First-principles data

## amorphous InGaZnO₄ cooled from the melt at 3 K/ps, O atom (bonded to 1 In, 1 Ga and 1 Zn; 3.89 Å from the defect) at interstitial H (charge +1; as a hydroxyl; nearest metals Zn at 2.4 Å, Zn at 2.5 Å, In at 2.7 Å, Ga at 2.7 Å and Zn at 2.8 Å)
r2SCAN results
remark: not checked against measurements; a learned potential made the glass; includes a lasting rearrangement of the glass; without the cell's charged background, about 0.2 eV higher per unit of positive charge; with the core hole its sign may differ
initial-state chemical shift of the O 1s binding energy from its mean in the defect-free film: 0.15 eV
O 1s BE shift (initial state only, same atom, defective minus pristine): 0.51 eV